Computed values

Os_Al in aluminum nitride (charge +2, spin 1/2, about Cs symmetry, nucleus: Al with 4 N at 1.86 to 1.95 Å, 3.24 Å from the atom with the most spin, mean of 2 alike) was studied in r2SCAN on HSE06 geometries (remark: the isotropic part lacks core polarization), where its isotropic component of the aluminum-27 hyperfine interaction equals 9.90 MHz and its b(²⁷Al) = (A∥ − A_iso)/2 equals 1.34 MHz.